Simulation summary

crystal; system; method; remark; result
aqueous-phase deprotonation reaction [AuCl(H2O)3]²⁺ → [AuCl(OH)(H2O)2]⁺ + H⁺; -; PBE0-D3(BJ)/SMD//B3LYP-D4 with 12 explicit outer waters; "the same calculation in ωB97M-V/SMD missed its lab check; the method's mean absolute error on like measurements is 2.2 log units"; pKa (25 °C) -3.0
solution-phase equilibrium [WO2(C3H2O4)(OH)(H2O)]⁻ ⇄ [WO2(C3H2O4)(OH)2]²⁻ + H⁺ (solvent: water); ligand, in any protonation state: malonate; r2SCAN-D4/SMD//B3LYP-D4 with 12 explicit outer waters; "the same calculation in ωB97M-V/SMD missed its lab check; the method's mean absolute error on like measurements is 2.6 log units"; pKa (25 °C) 2.4
the aqueous equilibrium C3H4N2 ⇌ C3H3N2⁻ + H⁺; ligand, in any protonation state: imidazole; ωB97M-V/SMD//B3LYP-D4 with 12 explicit outer waters; the method's mean absolute error on like measurements is 1.1 log units; "pKa (25 °C) 15.5; standard reaction Gibbs energy at 25 °C 88.7 kJ/mol"
equilibrium C6H8N3O2⁻(aq) ⇌ C6H7N3O2²⁻(aq) + H⁺(aq); ligand, in any protonation state: L-histidinate; ωB97M-V/SMD//B3LYP-D4 with 12 explicit outer waters; the method's mean absolute error on like measurements is 1.1 log units; "pKa (25 °C) 14.4; standard reaction Gibbs energy at 25 °C 82.1 kJ/mol"
formation of neutral [Mg(HO2)(OH)(H2O)3] plus H2O and H⁺ from the [Mg(HO2)(H2O)5]⁺ cation in water; ligand, in any protonation state: peroxide; PBE0-D3(BJ)/SMD//B3LYP-D4 with no outer waters and a literature proton hydration energy; "the same calculation in ωB97M-V/SMD missed its lab check; the method's mean absolute error on like measurements is 4.1 log units"; pKa (25 °C) 14.5
[In(C3H4N2)(H2O)5]³⁺(aq) ⇌ [In(C3H4N2)(OH)(H2O)4]²⁺(aq) + H⁺(aq); ligand, in any protonation state: imidazole; LC-ωPBE-D3(BJ)/SMD//B3LYP-D4 with no outer waters and a literature proton hydration energy; "the same calculation in ωB97M-V/SMD missed its lab check; the method's mean absolute error on like measurements is 4.1 log units"; pKa (25 °C) 2.1
solution-phase equilibrium [WO2(C2O4)(OH)(H2O)]⁻ ⇄ [WO2(C2O4)(OH)2]²⁻ + H⁺ (solvent: water); ligand, in any protonation state: oxalate; r2SCAN-D4/SMD//B3LYP-D4 with no outer waters and a literature proton hydration energy; "the same calculation in ωB97M-V/SMD missed its lab check; the method's mean absolute error on like measurements is 4.0 log units"; pKa (25 °C) 4.4
the aqueous equilibrium C3H3O4⁻ ⇌ C3H2O4²⁻ + H⁺; ligand, in any protonation state: malonate; ωB97M-V/SMD//B3LYP-D4 with 12 explicit outer waters; "the method's mean absolute error on like measurements is 1.1 log units; a structure keeps a stray imaginary mode"; "pKa (25 °C) 5.1; standard reaction Gibbs energy at 25 °C 29.1 kJ/mol"
[Zn(SO4)(H2O)5] = [Zn(SO4)(OH)(H2O)4]⁻ + H⁺ in aqueous solution; ligand, in any protonation state: sulfate; r2SCAN-D4/SMD//B3LYP-D4 with 12 explicit outer waters; "the same calculation in ωB97M-V/SMD missed its lab check; the method's mean absolute error on like measurements is 2.6 log units"; pKa (25 °C) 6.1
the aqueous equilibrium [Pb(NH3)2(H2O)2]²⁺ ⇌ [Pb(NH3)2(OH)(H2O)]⁺ + H⁺; -; LC-ωPBE-D3(BJ)/SMD//B3LYP-D4 with no outer waters and a literature proton hydration energy; "the same calculation in ωB97M-V/SMD missed its lab check; the method's mean absolute error on like measurements is 4.1 log units"; pKa (25 °C) 9.7
the aqueous equilibrium [Sn(OH)3(H2O)3]⁺ ⇌ [Sn(OH)4(H2O)2] + H⁺; -; PBE0-D3(BJ)/SMD//B3LYP-D4 with no outer waters and a literature proton hydration energy; "the same calculation in ωB97M-V/SMD missed its lab check; the method's mean absolute error on like measurements is 4.1 log units"; pKa (25 °C) 1.5
the aqueous equilibrium [Au(OH)(H2O)3]²⁺ ⇌ [Au(OH)2(H2O)2]⁺ + H⁺; -; ωB97M-V/SMD//B3LYP-D4 with no outer waters and a literature proton hydration energy; "this method missed its lab check; the method's mean absolute error on like measurements is 4.1 log units"; "pKa (25 °C) -12.1; standard reaction Gibbs energy at 25 °C -69.0 kJ/mol"
aqueous-phase deprotonation step [Hf(C2H5NO2)(OH)4(H2O)] → [Hf(C2H4NO2)(OH)4]⁻ + H2O + H⁺; ligand, in any protonation state: glycinate; DLPNO-CCSD(T)/CBS//B3LYP-D4 plus ωB97M-V/SMD solvation with no outer waters and a literature proton hydration energy; "the same calculation in ωB97M-V/SMD missed its lab check; the method's mean absolute error on like measurements is 4.4 log units"; pKa (25 °C) 4.4
the aqueous equilibrium [PtCl3(OH)(H2O)2] ⇌ [PtCl3(OH)2(H2O)]⁻ + H⁺; -; r2SCAN-D4/SMD//B3LYP-D4 with 12 explicit outer waters; "the same calculation in ωB97M-V/SMD missed its lab check; the method's mean absolute error on like measurements is 2.6 log units; a species may have a lower form"; pKa (25 °C) 2.2
aqueous dissociation ([Cu(NH2OH)(H2O)5]^2+ = [Cu(NH2OH)(OH)(H2O)3]^+ + H2O + H^+); ligand, in any protonation state: hydroxylamine; ωB97M-V/SMD//B3LYP-D4 with 12 explicit outer waters; "this method missed its lab check; the method's mean absolute error on like measurements is 1.6 log units"; "pKa (25 °C) 5.0; standard reaction Gibbs energy at 25 °C 28.7 kJ/mol"
the aqueous equilibrium C4H6O6 ⇌ C4H5O6⁻ + H⁺; ligand, in any protonation state: L-tartrate; DLPNO-CCSD(T)/CBS//B3LYP-D4 plus ωB97M-V/SMD solvation with no outer waters and a literature proton hydration energy; "the same calculation in ωB97M-V/SMD missed its lab check; the method's mean absolute error on like measurements is 3.2 log units"; pKa (25 °C) 4.0